First-principles data

[PBEsol on r²SCAN+rVV10 geometries] a shorted capacitor of wurtzite Al0.67Sc0.33N (0001) between W(110) electrodes, 8 cation planes thick, ordered alloy with zigzag chains of the rarer cation, bcc W strained to fit the film, abrupt single-domain model, with 1/3 N removed for each outermost cation at its top interface (remark: not checked against measurements; such voltages were far off in lab checks, mostly with the wrong sign): built-in voltage (top electron barrier minus bottom, at zero displacement field) = -0.17 V
[DFT-r2SCAN] α-quartz GeO2 (P3121), Y-for-Ge substitution neighboring a Si-for-Ge substitution, charge -1, C1 symmetry, local vibrational mode: the 5th highest of 7, in a phonon gap (remark: its lab check passed, but had no case like this; the structure may be metastable in r2SCAN): harmonic wavenumber = 410 cm-1, harmonic wavenumber (³⁰Si in place of ²⁸Si at the defect's Si) = 408 cm-1
[DFT-r2SCAN] non-crystalline In-Ga oxide of metal composition In:Ga = 3:1, O atom (bonded to 1 In and 2 Ga; 3.77 Å from the defect) at interstitial H (charge -1; as a hydroxyl; nearest metals Ga at 2.3 Å, In at 2.6 Å, In at 2.8 Å, Ga at 3.0 Å and In at 3.3 Å) (remark: such values missed their lab check; a learned potential made the glass; the structure isn't a minimum in HSE06; it may ionize in a larger cell; metals trap two of the electrons, and in HSE06 such forms are almost never as stable as charge +1; includes a lasting rearrangement of the glass): quadrupole coupling C_Q of ¹⁷O = 3.93 MHz, field-gradient asymmetry η = 0.22
[DFT-r2SCAN] HCl-treated Si(111) (starting termination of one H per top Si, uptake of 5.2 HCl per nm²), recoil ejection of SiHCl2 from the surface, kick along the outward normal to the group SiHCl2 as a whole, which has 1 Si-Si bond to the surface and whose Si lies 2.82 Å below the highest atom, 1.15 nm² cell at 0 K (remark: Bader's method divides the host's own bonds unreliably): Bader charge of the kicked Si (before the kick) = 1.87 e, mean Bader charge of the Si bonded to it (before the kick) = 0.65 e
[PBEsol on HSE06 geometries] cubic Y2O3 (Ia-3), Fe-for-Y substitution, charge -2, spin 3/2, on the Y site with 6 O at a mean 2.28 Å, about C1 symmetry, nucleus: O with 3 Y at 2.17 to 2.23 Å, 2.84 Å from the atom with the most spin: isotropic ¹⁷O hyperfine coupling a = -3.02 MHz, axial ¹⁷O hyperfine coupling b (A∥ = a + 2b) = -1.53 MHz, quadrupole coupling eQVzz/h of ¹⁷O = -0.77 MHz, net spin on the atom (in its Voronoi cell) = 0.022 electrons
[r²SCAN+rVV10] polar Pca2₁ HfO2 with cation-site V and anion-site N fractions of 12.5% and 6.25% respectively, stress-free, one quasi-random Hf28V4O60N4 cell, single domain, axis 1 the long one and 3 along the polarization as counted from fluorite: clamped-ion piezoelectric constant e33 = 0.51 C/m², internal-strain part of the piezoelectric constant e33 = -2.50 C/m², clamped-ion elastic constant C33 = 456 GPa
[rev-vdW-DF2] single V adatom supported on a WSe2 monolayer sheet (remark: the same calculation in r2SCAN+rVV10 missed its lab check on barriers): hopping diffusion barrier in the easiest direction = 0.570 eV
[r²SCAN+rVV10 on rescaled r²SCAN geometries] cubic HfN (Fm-3m), Cl interstitial defect, most stable site, Cl takes a site of N and pushes that atom out, Cl next to 4 N and 6 Hf, host N displaced off the lattice sites, Cl taken from Cl2 gas (remark: not checked against measurements; the small cell strains the interstitial, raising its energy): solution energy (without zero-point energy) = 7.29 eV, solution energy (with zero-point energy from r2SCAN) = 7.34 eV